Within r2SCAN+rVV10, the reaction Ru(EtCp)(NC4H4) → C11H12NRu* + H* (by C-H scission; Ru(EtCp)(NC4H4) = (ethylcyclopentadienyl)(pyrrolyl)ruthenium) at a full inhibitor layer of aniline (bound by aniline → C6H6N* + ½ H2; 5.4 per nm²), less one molecule per cell, on bare Cu(111) surface (simulation cell cross-section 1.48 nm²) is found to have a reacting C···H separation at the transition state of 1.66 Å, a reacting H···Cu separation at the transition state of 2.24 Å and a reacting C···Cu separation at the transition state of 2.88 Å.